Simulation summary

## Mg replacing Si at the (114)[1$\bar{1}$0] STGB in C11b WSi$_{2}$, Si-site substitution at the loosest site, GB area per solute 0.82 nm²
r²SCAN results
remark: not checked against measurements
E$_{seg}$ vs. substitutional solute in bulk WSi$_{2}$ (E$_{seg}$ < 0: segregation favored): -0.31 eV

## Si substituting for W at the coincidence interface of tetragonal WSi2(110) with Si-terminated 3C-SiC(111), antisite on the W sublattice at 2.8 Å from the interfacial plane, 0.71 nm² per antisite, 4:9 supercell matching, rotation 0.2°, in-plane strain in SiC of -1.7% and -2.5%
r²SCAN results
remark: not checked against measurements; an idealized interface, with no sites tried inside the SiC
E$_{seg}$ vs. substitutional solute in bulk WSi$_{2}$ (E$_{seg}$ < 0: segregation favored): -1.94 eV

## Ti substituting for Si at the tetragonal WSi$_{2}$(110)/N-terminated TiN(111) coincidence interface, solute on an Si site 1.4 Å from the interface, one per 0.71 nm², 4:9 cell match, 0.2° rotation, TiN strain 1.2% and 0.4%
r²SCAN results
remark: not checked against measurements; an idealized interface, with no sites tried inside the TiN
E$_{seg}$ vs. substitutional solute in bulk WSi$_{2}$ (E$_{seg}$ < 0: segregation favored): -2.39 eV